the reaction PtF6* → PtF5* + F* on Si-terminated PtSi(011) (axes b < a < c) precovered with 2.5 H per nm², 1.58 nm² cell; optB88-vdW//rev-vdW-DF2 (remark: the same calculation in rev-vdW-DF2 missed its lab check on clean surfaces' barriers; the clean surface's value is doubtful; further bonds break past the saddle); transition-state energy relative to that on the clean surface, both referenced to the gas phase -0.04 eV
near-interface O vacancy in HfSiO4/Si(001), 7.4 Å into the amorphous HfSiO4 from interface 2, the lower (001) face of Si against HfSiO4, at a site bonded to 1 Hf + 1 Si, Fermi level at the VBM of Si, against O2 molecules; DFT-r2SCAN (remark: one site in one model; not checked against measurements); E_f (q = +1) 6.37 eV; E_f (q = 0) 6.28 eV
α-cristobalite SiO2(101) with a single-silanol surface concentration of 4.9 × 10¹⁴ cm⁻², reaction Mg-O-H* + LaCp3 → Mg-O-La(C5H5)2* + CpH (next cycle's ligand exchange; following O-H* + MgCp2 → O-Mg(C5H5)* + CpH and then O-Mg(C5H5)* + H2O → O-Mg(OH)* + CpH; the grafted Mg is bonded to two O and one OH of the surface), 1.63 nm² cell; transition-state theory on r2SCAN+rVV10 (remark: this method missed its lab check on barriers; the reference surface relaxed to a lower form; the starting fragment isn't quite the equation's); lg(k/s⁻¹) for passage over the barrier from the adsorbed state at 100 °C 8.4; lg(k/s⁻¹) for passage over the barrier from the adsorbed state at 200 °C 9.3; lg(k/s⁻¹) for passage over the barrier from the adsorbed state at 300 °C 9.9; lg(k/s⁻¹) for passage over the barrier from the adsorbed state at 400 °C 10.3
OSG (SiCOH) with one methyl group per three Si atoms (modeled as Si30C10O55H30), reaction Si-O + HBr → Si-Br + H-O of one molecule with one Si-O bond, at one 1.61 Å bond picked as typical, with the attacked Si bonded to 4 O, and the leaving O to 2 Si at an angle of 138° to the bond; r2SCAN+rVV10 (remark: barely checked against measurements; the glass is a bond-switching model; probably about 0.2 eV too low, to judge by coupled cluster on molecules); E(TS) − E(free molecule) − E(empty glass) 1.64 eV; ETS − E(lowest state of the molecule beside the bond) 2.09 eV
In-Ga-O in the amorphous phase (In:Ga at. ratio 1:5), O atom (bonded to 3 Ga; to 4 Ga without the defect; 2.92 Å from the defect) at an O vacancy (charge 0; the missing O was bonded to 3 Ga; nearest metals Ga at 1.4 Å, Ga at 1.7 Å, Ga at 2.1 Å, Ga at 3.1 Å and Ga at 3.6 Å); HSE06 on r2SCAN geometries (remark: such values missed their lab check; a learned potential made the glass); ¹⁷O NMR quadrupolar coupling parameter C_Q 5.33 MHz
transition state for diffusion of F into the Al-terminated θ-CuAl2(001) surface, 1.4 F atoms/nm², between its most stable site on the surface and that up to 2.15 Å deep; rev-vdW-DF2; F vibrational frequency (lower of two transverse modes, frozen lattice) 153 cm-1; F local vibrational mode (LVM) frequency, higher of two normal to the migration path, host frozen 229 cm-1
lone Cr ad-atom on Au(111); RPBE (remark: the same calculation in r2SCAN+rVV10 missed its lab check on barriers); ΔE_hop, easy direction 0.046 eV
defect complex of an O vacancy and 2 N substituted for 2 adjoining O in the vicinity of the a-SiO2–a-InGaZnO4 interface (structural model 2), 1.3 Å into the amorphous InGaZnO4 from interface 2; DFT-r2SCAN (remark: one site in one model; a metastable level in HSE06; the glass itself may hold the carrier; a nearby site is lower; a lower state of another sort isn't counted; the defect moves or rebonds away from this site; includes a wider rearrangement of the stack; the same calculation in HSE06 missed its lab check); +3/+2 CTL referenced to the VBM of amorphous InGaZnO4 0.88 eV